Simulation summary

WMoTa2S8 (P3m1)
functional: rev-vdW-DF2
density of electronic states g(E) within roughly 0.4 eV on either side of the Fermi level: 0.316 states/eV per atom

3C-carborundum (F-43m)
functional: GW (G0W0@LDA)
calculated direct band gap: 5.674 eV
experiment: smallest direct gap 6.0 eV (3C, 298 K)

monoclinic CuAlAs2P2 (C2)
functional: PBE+D3
calculated direct band gap: 1.172 eV

α-quartz silicon(IV) oxide (P3121)
functional: GGA-PBE
B0: 31 GPa
experiment: bulk modulus 36 GPa (quartz, 298 K)

Sr2RuNbO6 (C2/m), +1.6% biaxial strain in the (001) plane
functional: RPBE
net spin moment: 0.10 μB per atom

Cu4Ga2O7 (P63/mmc)
functional: GGA-PBEsol
lattice parameter a: 3.146 Å
lattice constant c: 32.99 Å
calculated density: 5.940 g/cm³
⟨dNN⟩: 1.927 Å

tetragonal sodium copper sulfide (NaCuS) (P4/nmm), +1% isotropic strain within the (001) plane
functional: r²SCAN
electron effective mass m*: 0.18 m_0

trigonal ordered Sn0.25Si0.75O2 (P3m1)
functional: rigid-ion Morse (force field)
volume per atom: 19.6 Å3/atom